Compound  Space group  Case  Functional  Remark  Heat of formation [eV per atom]  lab value
Cd2ZnTe3  I-4m2  -  GGA-PBE  -  -0.45  -
CaF2-type CoSi<sub>2</sub>  -  -  GGA-PBE  doubtful: it includes the strain energy of another functional's geometry  -0.45  formation enthalpy = -24.6 kcal/mol (298 K)
orthorhombic ordered Al<sub>0.5</sub>In<sub>0.5</sub>P<sub>0.25</sub>As<sub>0.5</sub>Sb<sub>0.25</sub>  Pmm2  -  PBE+D3(BJ)  -  -0.23  -
rhombohedral ordered In<sub>0.5</sub>Ga<sub>0.5</sub>Sb<sub>0.25</sub>P<sub>0.75</sub>  R3m  -  GGA-PBE  -  -0.23  -
V<sub>2</sub>MoO<sub>8</sub>  -  sheet  r²SCAN  -  -2.25  -
monoclinic ordered Al<sub>0.25</sub>Ga<sub>0.75</sub>N  Cm  -  GGA-PBE  doubtful: it includes the strain energy of another functional's geometry  -0.68  -
monoclinic TaVNbTe<sub>6</sub>  Cm  -  revPBE  doubtful: it includes the strain energy of another functional's geometry  -0.36  -
monoclinic ordered Ge<sub>0.5</sub>Si<sub>0.5</sub>O<sub>2</sub>  P2/c  -  r²SCAN  -  -2.34  -
rhombohedral ordered ZrCoP<sub>0.5</sub>Sb<sub>0.5</sub>  R3m  -  GGA-PBE  -  -0.84  -
monoclinic ordered Li<sub>2</sub>CdSi<sub>0.5</sub>Ge<sub>0.5</sub>O<sub>4</sub>  C2  -  GGA-PBE  -  -1.97  -
monoclinic Na<sub>4</sub>Li<sub>2</sub>ZnGa<sub>2</sub>  Cm  -  AM05  doubtful: it includes the strain energy of another functional's geometry  0.03  -
trigonal Zn<sub>6</sub>Se<sub>2</sub>STe<sub>3</sub>  P31m  -  LDA  -  -0.52  -